Calculated properties

DFT-r2SCAN run on mixed-valence perovskite CsAuBr3 finished: net magnetization = 0.0 μ_B/atom
DFT-r2SCAN run on Mn2Fe8C (Cmmm, No. 65) finished: maximum local magnetic moment = 3.01 Bohr magnetons, magnetization = 2.44 T, unsigned degree of spin polarisation at EF = 58 %, energetic preference for ferromagnetism over the lowest-lying alternative ordering = 34 meV per magnetic atom
DFT-r2SCAN run on scheelite-type calcium molybdate (I4_1/a, No. 88) finished: optical dielectric constant calculated with r2SCAN = 3.75
r2SCANh run on BaSrScOsO6 (F-43m, No. 216) finished: magnetization = 0.00 T
r2SCAN+rVV10 run on Mn2O3 (C2/c) finished: ΔHf = -2.1 eV atom⁻¹ [expt.: Mn2O3 (Sc2O3 type, Ia-3): formation enthalpy -228.7 kcal/mol (298 K)]
DFT-r2SCAN run on Y3Pt2CuAl3 (P-62m), no spin finished: modulus of elasticity in shear = 45 GPa, E = 119 GPa
r2SCANh run on LiCd2AlO4 (I-4, No. 82) finished: average volume per atom = 13 Å³ per atom
DFT-r2SCAN run on KSrNb2O6 (P4/mmm, No. 123) finished: ΔHf = -3.0 eV atom⁻¹
DFT-PBE run on ZrCrSi (P4/nmm, No. 129) finished: average volume per atom = 16 Å³ per atom
DFT-r2SCAN run on PaPd2Ga (Pnma) finished: calculated VBM–CBM gap = 0.0 eV
DFT-r2SCAN run on CuP2O6 (Pbam) finished: net magnetization = 0.0 μ_B/atom
r2SCAN+U run on Cs3FeF5 (P4/mmm, No. 123) finished: maximum local magnetic moment = 3.44 Bohr magnetons, magnetization = 0.00 T, energetic preference for ferromagnetism over the lowest-lying alternative ordering = -22 meV per magnetic atom
DFT-r2SCAN run on TiTaZn (P4/nmm, No. 129) finished: net magnetization = 0.0 μ_B/atom
r2SCAN+rVV10 run on TlB3O6 (C2, No. 5) finished: K0 = 56 GPa
r2SCAN+U run on LiFeSi2O6 (C2/c, No. 15), element: Li finished: E_hull after complete Li extraction = 153 meV atom⁻¹
DFT-r2SCAN run on GdPd5PtBi (P4/mmm, No. 123) finished: net magnetization = 0.0 μ_B/atom